Calculated properties

Task: estimate the DFT (r2SCAN) result for Ir in dilute solid solution in SrNi<sub>4</sub>Sn<sub>2</sub> (I4/mcm, No. 140) (remark: it replaces Ni).
Answer: ΔH<sub>sol</sub> at saturation 0.33 eV and volume change of the host lattice 5.1 Å³ per solute atom

Task: estimate the DFT (r2SCAN) result for La in dilute solid solution in CrB-type YGe (remark: it replaces Y).
Answer: ΔH<sub>sol</sub> at saturation 0.31 eV and volume change of the host lattice 9.1 Å³ per solute atom

Task: estimate the DFT (r2SCAN) result for Ir in dilute solid solution in CsCl-type ScAu (remark: it replaces Au).
Answer: ΔH<sub>sol</sub> at saturation 0.13 eV and volume change of the host lattice -5.7 Å³ per solute atom

Task: estimate the DFT (r2SCAN) result for Al in dilute solid solution in CsCl-type HfRh (remark: it replaces Hf).
Answer: ΔH<sub>sol</sub> at saturation 0.49 eV and volume change of the host lattice -6.9 Å³ per solute atom

Q: What does DFT (r2SCAN) give for Te in dilute solid solution in NiAs-type AuSn (remark: it replaces Sn)?
A: The ΔH<sub>sol</sub> at saturation is 0.46 eV and the volume change of the host lattice is 5.2 Å³ per solute atom.

Task: estimate the DFT (r2SCAN) result for a dilute Cr solute in Gd2BiO2 (I4/mmm) (remark: it replaces Bi).
Answer: ΔH<sub>sol</sub> at saturation 1.10 eV, volume change of the host lattice 4.0 Å³ per solute atom and impurity magnetic moment 4.4 Bohr magnetons

Task: estimate the DFT (r2SCAN) result for Fe in dilute solid solution in LuPt<sub>2</sub>Si (Pnma, No. 62) (remark: it replaces Si).
Answer: ΔH<sub>sol</sub> at saturation 0.75 eV, volume change of the host lattice 2.0 Å³ per solute atom and impurity magnetic moment 3.2 Bohr magnetons

Q: What does DFT (r2SCAN) give for Zr in dilute solid solution in Ti<sub>5</sub>Si (R32, No. 155) (remark: it replaces Ti)?
A: The ΔH<sub>sol</sub> at saturation is 0.53 eV and the volume change of the host lattice is 6.2 Å³ per solute atom.